Simulation summary

Task: estimate the HSE06 result for a neutral Bi-on-Ag antisite (4-fold site) in Ba2YAg3Bi4 (P-4m2) (30-atom cell, from the pure elements) (remark: doubtful: it includes the strain energy of another functional's geometry).
Answer: E_form 0.0 eV

Q: What does PBEsol give for Br_Cl^0 in Cs2TeCl4Br2 (I4/mmm, No. 139) (36-atom supercell, referenced to the pure elements)?
A: The E_form is 0.2 eV.

Task: estimate the HSE06+D3(BJ) result for Va_Te^0 in WMoS3Te (R3m, No. 160) (54-atom supercell, referenced to the pure elements) (remark: doubtful: it includes the strain energy of another functional's geometry).
Answer: E_form 2.1 eV

Q: What does PET-OMat-S (machine-learned potential) give for a neutral Zr vacancy (next to 4 Au, 4 In and 4 Zr) in Zr3Au2In (P4/mmm) (24-atom cell, from the pure elements)?
A: The E_form is 1.8 eV.

Q: What does LDA give for Cd_As^0 in cadmium tin arsenide (P-4m2, No. 115) (32-atom supercell, referenced to the pure elements) (remark: doubtful)?
A: The E_form is 1.2 eV.

Task: estimate the PET-OMAD-S (machine-learned potential) result for Va_C^0 (site 2 of 2) in Zr8C4N3O (R-3m, No. 166) (32-atom supercell, referenced to the pure elements).
Answer: E_form 1.8 eV

Task: estimate the r²SCAN result for Ga_La^0 in La2Pd4GaAs3 (P-4m2, No. 115) (30-atom supercell, referenced to the pure elements).
Answer: E_form 4.6 eV

Q: What does r²SCAN give for a neutral Bi-on-S antisite in KBiSTe (R3m) (28-atom cell, from the pure elements)?
A: The E_form is 2.7 eV.

Q: What does SevenNet-0 (machine-learned potential) give for Va_O^0 in PbRu2O6 (P-31m, No. 162) (27-atom supercell, referenced to the pure elements)?
A: The E_form is 1.8 eV.

Task: estimate the PET-OMat-S+D3(BJ) (machine-learned potential) result for Va_Be^0 in Be2Cl3I (Cm, No. 8) (36-atom supercell, referenced to the pure elements).
Answer: E_form 3.9 eV

Task: estimate the HSE06 result for Va_Ti^0 (site 1 of 2) in BaTi4S8 (R-3m, No. 166) (26-atom supercell, referenced to the pure elements) (remark: doubtful: it includes the strain energy of another functional's geometry).
Answer: E_form 5.8 eV

Task: estimate the PET-OMat-S (machine-learned potential) result for Va_Zn^0 (site 1 of 3) in Ca2Zn4GeSi3 (P-4m2, No. 115) (30-atom supercell, referenced to the pure elements).
Answer: E_form 1.0 eV

Q: What does HSE06 give for Se_Pt^0 (next to 6 Se) in Sn2Pt2SSe7 (P1, No. 1) (36-atom supercell, referenced to the pure elements) (remark: doubtful: it includes the strain energy of another functional's geometry)?
A: The E_form is 2.6 eV.

Q: What does PBEsol give for Va_P^0 in Ga3NP2 (I-4m2, No. 119) (30-atom supercell, referenced to the pure elements)?
A: The E_form is 2.1 eV.

Q: What does LDA give for Hf_Ta^0 in HfZrTaSi6 (P2, No. 3) (36-atom supercell, referenced to the pure elements) (remark: doubtful: it includes the strain energy of another functional's geometry)?
A: The E_form is -0.2 eV.

Q: What does PET-OMAD-S+D3(BJ) (machine-learned potential) give for Va_S^0 (site 2 of 2) in In5GaSe4S2 (P3m1, No. 156) (36-atom supercell, referenced to the pure elements)?
A: The E_form is 2.7 eV.